Task: estimate the r²SCAN result for ruthenium at the gallium position in gallium mononitride (GaN) (charge-state-specific ground-state geometry) (remark: not checked against measurements).
Answer: lowest principal value of the elastic dipole (positive if it expands the crystal) (charge +1, Fermi level at the valence band top) 1.0 eV, middle principal value of the elastic dipole (positive if it expands the crystal) (charge +1, Fermi level at the valence band top) 5.3 eV and highest principal value of the elastic dipole (positive if it expands the crystal) (charge +1, Fermi level at the valence band top) 5.3 eV

Task: estimate the DD-r2SCAN result for antisite aluminum on the arsenic sublattice in aluminium arsenide (AlAs) (charge-state-specific ground-state geometry) (remark: not checked against measurements).
Answer: transition level above valence band (+1/0) 0.84 eV, pressure coefficient of the transition level's height above the valence band (+1/0) -2 meV/GPa and pressure coefficient of the transition level's depth below the conduction band (+1/0) -16 meV/GPa

Task: estimate the a collision-limit estimate on ωB97M-V//PBE0-D3(BJ) result for the gas-phase reaction B(nBu)Cl2 → BCl2 + nBu (remark: not checked against measurements).
Answer: log10 of an upper bound on the high-pressure rate constant in s⁻¹ (200 °C) -28.6, log10 of an upper bound on the high-pressure rate constant in s⁻¹ (300 °C) -20.1 and log10 of an upper bound on the high-pressure rate constant in s⁻¹ (400 °C) -14.1

Q: What does binary-encounter-Bethe (BEB) theory on Hartree-Fock orbitals with an ωB97M-V threshold give for gaseous Hf(OH)2 (name: dihydroxohafnium) (remark: not checked against measurements; Hartree-Fock's electronic state may differ from DFT's)?
A: The total electron-impact ionization cross section at 50 eV is 8.27 Å², the total electron-impact ionization cross section at 70 eV is 8.57 Å², the total electron-impact ionization cross section at 100 eV is 8.30 Å², the total electron-impact ionization cross section at 200 eV is 6.68 Å², the total electron-impact ionization cross section at 500 eV is 4.01 Å² and the total electron-impact ionization cross section at 1000 eV is 2.46 Å².

Task: estimate the optB88-vdW//rev-vdW-DF2 result for the reaction CH2C* → CH2* + C* on Si-terminated MnP-type RhSi(011) (axes b < a < c) (remark: not checked against measurements).
Answer: reaction energy (each species adsorbed separately) 0.97 eV

Task: estimate the a collision-limit estimate on PBE0-D3(BJ) result for the gas-phase reaction WCl5(OH2) → WCl5 + H2O (remark: not checked against measurements; spin-orbit coupling is treated only roughly).
Answer: log10 of an upper bound on the high-pressure rate constant in s⁻¹ (200 °C) 10.1, log10 of an upper bound on the high-pressure rate constant in s⁻¹ (300 °C) 11.1 and log10 of an upper bound on the high-pressure rate constant in s⁻¹ (400 °C) 11.8

Q: What does RPBE give for a pseudomorphic Pd film on Ir(111) (remark: the same calculation in r2SCAN+rVV10 missed its lab check on wetting; this method wrongly makes the bulk metal magnetic)?
A: The energy per atom to add monolayer 1 from the unstrained bulk metal (negative if it wets) is -0.31 eV, the energy per atom to add monolayer 2 from the unstrained bulk metal is -0.04 eV, the energy per atom to add monolayer 3 from the unstrained bulk metal is 0.05 eV and the change in surface energy from the first monolayer, against the bulk metal is -0.77 J/m².

Q: What does RPBE//r2SCAN+rVV10 give for the reaction BuPO3H2 → O2P(OH)Bu* + H* (by O-H scission; BuPO3H2 = butylphosphonic acid) on clean cobalt (0001) surface (cell footprint 1.47 nm²) (remark: r2SCAN+rVV10 missed its lab check on barriers)?
A: The activation barrier (from the adsorbed state) is 0.40 eV and the transition-state energy (relative to the separated reactants) is 0.60 eV.

Q: What does scalar-relativistic r2SCAN give for an isolated La⁰–Os⁰ atom pair (energetically lowest electronic state obtained)?
A: The highest occupied orbital energy (1.5 Å apart) is -2.85 eV, the highest occupied orbital energy (1.6 Å apart) is -3.00 eV, the highest occupied orbital energy (1.8 Å apart) is -3.42 eV and the highest occupied orbital energy (2 Å apart) is -3.33 eV.

Task: estimate the HSE06 result for the Pt adatom defect in free-standing monolayer MoTe2 (2H phase) (remark: the same atoms are lower as another defect; not checked against measurements).
Answer: binding energy of the free neutral atom to the sheet (positive if bound) 2.83 eV

Q: What does r2SCAN+rVV10 give for the band of the bend of OH bonded to Si (mixed with the motion of the slab's own bonds; the higher in wavenumber of 2 such; one mode per cell) at the reacting site before the step O-H* + Si(nPr)Cl3 → O-SiCl3* + C3H8 on (101) surface of α-cristobalite SiO2 with 4.9 Q³ silanols/nm² (cell covering 1.6 square nanometres)?
A: The share of the named motion in the band is 71 %.

Task: estimate the PBE0-D3(BJ) result for the gas-phase reaction TiCl(OMe)3 → TiCl(OMe)2 + OMe.
Answer: Ti-O distance to the leaving ligand in the reactant 1.768 Å, total Wiberg-Mayer bond order to the leaving ligand 1.04, relaxed force constant of the bond that breaks 383 N/m, Bader charge on the leaving ligand in the reactant -0.54 e and electronic dissociation energy to unrelaxed fragments 441 kJ/mol

Task: estimate the RPBE//rev-vdW-DF2 result for SiI2/δ-Ni2Si(100) (Ni-terminated, axes b < a < c) (remark: the same calculation in rev-vdW-DF2 missed its lab check; a bond is so stretched that an adsorbate may be little more than its pieces).
Answer: adsorption energy (negative if bound) -2.39 eV and formation energy (against HI(g), SiH4(g) and H2(g)) -2.42 eV

Task: estimate the scalar-relativistic r2SCAN result for an isolated Al⁰–Ar⁰ atom pair (for the lowest-energy unrestricted determinant found).
Answer: net number of unpaired spins (2.6 Å apart) 1, net number of unpaired spins (2.8 Å apart) 1, net number of unpaired spins (3 Å apart) 1 and net number of unpaired spins (3.25 Å apart) 1

Task: estimate the DD-RSH-CAM result for the copper interstitial in elemental silicon (Si) (remark: a lower state may be missing; a less sure level; may be too deep; less sure for a partly filled d or f shell; this method missed its lab check).
Answer: transition level above valence band (+1/0) 1.00 eV and transition level below conduction band (+1/0) 0.09 eV
Experimentally, Si (Fd-3m) has a defect level below the conduction band of 0.15 eV (for Cu, donor, interstitial Cu).

Task: estimate the rev-vdW-DF2 result for SiCl(ads) on RuSi(110) (CsCl structure type), mixed Ru–Si termination (0.97 nm² of surface per periodic cell).
Answer: work function (9.3 per nm²) 5.11 eV, mean Bader charge per adsorbate (9.3 per nm²) 0.25 e, work function (10.3 per nm²) 5.50 eV and mean Bader charge per adsorbate (10.3 per nm²) 0.18 e

Task: estimate the RPBE//rev-vdW-DF2 result for the loss of one H atom from adsorbed SiH3F to the Ru(0001) surface, leaving SiH2F* and H* (remark: it probably has a faster way to split; no saddle, as the path falls straight to the products; a reactant or product has no intact minimum; further bonds break past the saddle).
Answer: energy of the proposed path's top relative to the gas-phase reactant -2.30 eV

Q: What does PBE0-D3(BJ)//ωB97X-D3(BJ) give for the gas-phase ion-pair formation e⁻ + In(NH2)3 → In(NH2)2⁺ + NH2⁻ + e⁻ (remark: not checked against measurements)?
A: The thermochemical threshold energy at 0 K is 9.01 eV.

Task: estimate the BEEF-vdW on rev-vdW-DF2 geometries result for an ordered monolayer of the phosphonic acid C18H39O3P (R-PO(OH)2 → RPO3H* + H*, R = octadecyl, H* on a surface anion) on bare anatase TiO2(101) (5.17 molecules per nm², 2 per cell) (remark: this kind of calculation missed its lab check; such changes were mostly too negative; protons moved, so the layer isn't quite the equation's product).
Answer: change in work function on coating (the step in the vacuum level, with no band bending) -1.40 eV

Q: What does harmonic transition-state theory on rev-vdW-DF2 give for the breakup of surface-bound SiHCl2 into surface-bound SiHCl and Cl fragments on (021)-oriented, Si-terminated C49 TiSi2 (crystal axes chosen so that a < c < b) (remark: this method missed its lab check on barriers)?
A: The log10 of the forward rate constant in s⁻¹ (200 °C) is 6.5, the log10 of the forward rate constant in s⁻¹ (300 °C) is 7.5, the log10 of the forward rate constant in s⁻¹ (400 °C) is 8.3 and the log10 of the backward rate constant in s⁻¹ (300 °C, per site at unit coverages) is 3.6.

Task: estimate the CCSD(T)//ωB97X-D3(BJ) result for the gas-phase DEA reaction SnCl4 + e⁻ → SnCl3 + Cl⁻ (remark: not checked against measurements).
Answer: thermochemical threshold energy at 0 K 0.07 eV

Q: What does GGA-PBEsol give for fluorite-type PtGa2 (Fm-3m) (remark: not checked against measurements)?
A: The Fermi surface area summed over both spins is 37.8 Å⁻², the mean Fermi velocity is 11.3 ×10⁵ m/s and the density of states at the Fermi level is 0.376 states/(eV atom).

Task: estimate the DD-RSH-CAM result for the chlorine interstitial in tetragonal barium metatitanate (P4mm) (remark: the perfect host is probably unstable at 0 K; a lower state may be missing; the guest may have taken a host atom's site; this method missed its lab check).
Answer: highest stable charge 1 e and lowest stable charge -1 e

Q: What does r2SCAN+rVV10//rev-vdW-DF2 give for the reaction cyclo[CH2CH2CH2CH2CH]* → cyclo[CH2CH2CH2CHCH]* + H* on Si-terminated hexagonal MoSi2(10-11) (remark: the same calculation in rev-vdW-DF2 missed its lab check)?
A: The activation barrier from the adsorbed reactant is 1.40 eV.

Task: estimate the r2SCAN+rVV10 result for a free-standing (0001) film of 4 cation layers cut from α (corundum, R-3c) Al2O3 (indexed on a 4.8 × 4.8 × 13.0 Å cell, bare) (remark: not checked against measurements).
Answer: surface energy (mean of both faces) 2.15 J/m2, energy relative to the bulk α (corundum, R-3c) phase 655.2 meV per cation and magnitude of the difference between its faces' vacuum levels 0.00 eV

Task: estimate the ωB97M-V//ωB97X-D3(BJ) result for the electron-induced dipolar dissociation of gaseous MoO2ClI into O⁻ and MoOClI⁺ (remark: not checked against measurements).
Answer: thermochemical threshold energy at 0 K 13.31 eV

Q: What does r2SCAN ΔSCF on r2SCAN+rVV10 geometries give for an O atom (in ClMoO2; bonded to Mo, and to Cu of the surface; one of 2 alike) of the adsorbed product of the step MoO2Cl2 → MoO2Cl* + Cl* on adsorbate-free Cu(111) (surface concentration Γ = 1.14 nm⁻²) (remark: not checked against measurements; the product may have lower forms)?
A: The core-level O 1s binding-energy shift (relative to O bonded to Mo in gaseous MoO2Cl2, after adding the adsorbate-free surface's work function) is -3.49 eV, the initial-state part of the O 1s shift (relative to O bonded to Mo in gaseous MoO2Cl2, after adding the adsorbate-free surface's work function) is -0.40 eV and the final-state (screening) part of the O 1s shift (relative to O bonded to Mo in gaseous MoO2Cl2, after adding the adsorbate-free surface's work function) is -3.09 eV.

Task: estimate the r²SCAN result for an O atom (bonded to 3 In and 1 Ga; 3.06 Å from the defect) at interstitial H (charge -1; as a hydroxyl; nearest metals Zn at 2.4 Å, In at 2.7 Å, In at 2.8 Å, Ga at 2.9 Å and In at 3.1 Å) in amorphous In-Ga-Zn-O (In:Ga:Zn = 2:2:1) (remark: such values missed their lab check; a learned potential made the glass; metals trap two of the electrons, and in HSE06 such forms are almost never as stable as charge +1).
Answer: quadrupole coupling C_Q of ¹⁷O -3.17 MHz and field-gradient asymmetry η 0.63

Q: What does LDA give for rutile TiO2 with 1 Mg for Ti and 1 O vacancy in 12 formula units (lowest arrangement found, stress-free, space group Pm, the ideal rutile cell's axes a ≤ b) (remark: not checked against measurements)?
A: The lattice constant a is 4.560 Å, the lattice constant b is 4.560 Å, the lattice constant c is 2.937 Å, the volume per formula unit is 30.53 Å³ and the largest deviation of a cell angle from 90° is 1.0 degrees.

Task: estimate the PBE0-D3(BJ)//ωB97X-D3(BJ) result for the gas-phase dissociative electron attachment e⁻ + W(CO)5(NH3) → W(CO)5⁻ + NH3 (remark: not checked against measurements).
Answer: thermochemical threshold energy at 0 K -0.83 eV

Q: What does r2SCAN+rVV10 give for Ni substituting for Si at the coincidence interface of Pnma NiSi(010) with two sheets of graphene (substituting for Si 3.0 Å from the interface plane, one antisite atom per 1.13 nm², matched at 4:21 surface cells, rotated by 12.6°, graphene strained by 2.4% and 1%) (remark: not checked against measurements; an idealized interface, with no sites tried inside the graphene; the antisite atom relaxes over 1 Å off that site)?
A: The segregation energy from a substitutional site in bulk NiSi (negative if bound) is -0.81 eV.

Task: estimate the rev-vdW-DF2 result for an ordered monolayer of the thiol C2H6S (R-SH → RS* + ½ H2, R = ethyl) on bare Au(111) substrate (coverage 3.92 molecules nm⁻², 2 per surface cell) (remark: without the metal adatoms that real thiolates bind; without the herringbone reconstruction).
Answer: mean number of bonds to the surface 2 per molecule and mean bond length from the molecule's S to the surface's Au 2.48 Å